ZrSnS3Se (Pmn2_1), Zr_{i}⁰, 24-atom cell
functional: mBEEF
remark: doubtful
total spin moment per cell: 0.443 Bohr magnetons
maximum local spin moment: 0.085 Bohr magnetons

MgSn2O5 (Cmc2_1), V_{O}⁰ (site 3 of 5), 32-atom cell
functional: HSE06
average displacement of first-nearest-neighbor atoms away from the defect site: 0.027 Å
greatest distance moved by any host atom: 0.341 Å

Au8ZnAl2 (P-1)
functional: PET-OMAD-S (machine-learned potential)
minimum optical phonon frequency ω_min at the Γ point (imaginary modes negative): 32.45 cm⁻¹

Sr2CaO3 (10-10) surface (P-3m1), 12.3 Å film
functional: r²SCAN+D4
electron affinity χ: 1.75 eV

In5GaP4Sb2 (Cm), Pb_{In} (site 2 of 5), 1 in 15
functional: LDA
remark: doubtful: it includes the strain energy of another functional's geometry
substitution energy E_sub: 1.15 eV

Ag2InSbSe4 (Aem2)
functional: PBEsol
remark: doubtful
directional harmonic mean hole mass ⟨1/m_h*⟩⁻¹: 0.834 m_e

NbNi2Si2 (1 0 0) surface (I4/mmm), 3.6 Å film
functional: HSE06
near-Fermi-level density of states (DOS, window half-width ≈ 0.2 eV): 0.601 states/eV per atom

Mo2SeTe3 (P2/m)
functional: HSE06
conduction-band effective mass: 0.53 m_e